* HfSnS₃ (Pnma): HSE06 calculated minimum direct energy gap 1.67 eV, calculated band-gap energy (incl. SOC) 1.67 eV, calculated minimum vertical band gap in the presence of SOC 1.67 eV